Computed values

Formula	Space group	Case	Functional	Remark	Result
RuIr2Co	I4/mmm	-	r2SCAN	-	magnetization M 0.50 μB/atom
Chevrel-phase Mo₃Se₄	-	substitutional nitrogen impurity at the selenium site (N_{Se}) (3-fold site), substituted fraction x = 1/16	PBEsol	-	substitution energy 1.38 eV
VNbO₄	I4̄m2	substitutional tin impurity at the niobium site (Sn_{Nb}), 20% Sn substitution	LDA	-	average DOS within approximately ±0.4 eV of the Fermi level 0.497 states/eV per atom; spin polarisation of the electronic states near the Fermi level 88.00 %; total spin magnetic moment of the cell 8.762 μB; max. atomic spin moment m_s 1.665 μB
La2SnSe5	Pbam	-	PBEsol	-	average volume per atom 24.8 Å³ per atom
SrLa₅Ag₆ (100)	Cmmm	film 8.0 angstroms in thickness	r2SCAN	-	electron work function 2.88 eV
BeZnS₂ (100)	Pna2₁	film 15.5 angstroms in thickness	SCAN+rVV10	-	ionisation energy 6.48 eV
CrAsTe	P2₁3	-	HISS	-	calculated VBM–CBM gap 1.37 eV
In3Ga2Al2As7	P1	neutral Ga interstitial, 28-atom cell, from the pure elements	r2SCAN+rVV10	doubtful	defect formation enthalpy ΔH_f 2.95 eV